First-principles data

ordered In0.625Ga0.375As [#12]
functional: SevenNet-0 (machine-learned potential)
K_0: 65 GPa

intermetallic Ni2AuIn4 [#166]
functional: GGA-PBEsol
K_0: 95 GPa